DFT (PBEsol) predicts that a (10-10) slab of Ag2V3S6Te (space group P-62m) (film thickness 14.1 Å) has a specific surface energy of 1.13 J m-2. mBEEF predicts that a (010) slab of CdZn2Se3 (space group Cc) (film thickness 18.4 Å) (remark: doubtful: it includes the strain energy of another functional's geometry) has a specific surface energy of 0.33 J m-2. DFT (r2SCAN) predicts that a (10-10) slab of MoNi5 (space group P-62m) (film thickness 15.1 Å) has a specific surface energy of 2.67 J m-2. SevenNet-l3i5 (machine-learned potential) predicts that a (11-20) slab of Zr4ZnGaC2 (space group P-6m2) (film thickness 8.2 Å) has a specific surface energy of 1.51 J m-2. PET-MAD-S 1.6 (machine-learned potential) gives a (110) slab of Hf2RuZn (space group P4/mmm) (film thickness 9.1 Å) a specific surface energy of 1.87 J m-2. DFT (LDA) gives the (110) surface of HfTiMoCu (space group P4mm) (9.1 Å film) (remark: doubtful: it includes the strain energy of another functional's geometry) a specific surface energy of 2.24 J m-2. DFT (PBEsol) predicts that the (101) surface of eta-Mn3N2 (space group I4/mmm) (8.2 Å film) (remark: not the ground state; doubtful: the cells may be in different spin or electronic states, so their differences needn't come from the stated change) has a specific surface energy of 1.62 J m-2. MACE-MPA-0 (machine-learned potential) predicts that a (10-10) slab of Y3ZnAl2 (space group P-3m1) (film thickness 4.4 Å) has a specific surface energy of 1.14 J m-2. hybrid DFT (HSE06) predicts that the (110) surface of Ta2MoGa (space group P4/mmm) (7.0 Å film) (remark: doubtful: it includes the strain energy of another functional's geometry) has a specific surface energy of 2.32 J m-2. HISS gives the (100) surface of Pd3Se (space group Cmcm) (7.7 Å film) (remark: doubtful: it includes the strain energy of another functional's geometry) a specific surface energy of 1.21 J m-2. SevenNet-0 (machine-learned potential) predicts that a (11-20) slab of Cs2LiCrBr6 (space group P-3m1) (film thickness 11.2 Å) has a specific surface energy of 0.09 J m-2. PET-MAD-S 1.6 (machine-learned potential) gives a (101) slab of Ra2TeH2 (space group I4/mmm) (film thickness 12.7 Å) a specific surface energy of 0.50 J m-2. hybrid DFT (HSE06) gives a (100) slab of AuCu2Zn (space group I-4m2) (film thickness 9.4 Å) (remark: doubtful: it includes the strain energy of another functional's geometry) a specific surface energy of 1.20 J m-2. hybrid DFT (HSE06) gives a (11-20) slab of Be2Zn3Se5 (space group R3m) (film thickness 3.8 Å) a specific surface energy of 0.25 J m-2. hybrid DFT (HSE06) predicts that the (001) surface of ZrTa8Nb2 (space group C2/m) (21.4 Å film) (remark: doubtful: it includes the strain energy of another functional's geometry) has a specific surface energy of 2.64 J m-2. DFT (r2SCAN) predicts that a (100) slab of Rb2CdF2Cl2 (space group I4/mmm) (film thickness 4.6 Å) has a specific surface energy of 0.29 J m-2.